DFT results

Q: What does DFT-LDA give for the (001) surface of cubic BCsH₄ (F4̄3m, no. 216) (10.8 Å slab) (remark: doubtful: it includes the strain energy of another functional's geometry)?
A: The γ_surf is 0.1 J/m².